Calculations on the (221) surface of SrO [Pm-3m] with DFT-r2SCAN (remark: perhaps lowered by a distortion) yield a surface energy of 0.81 J/m2.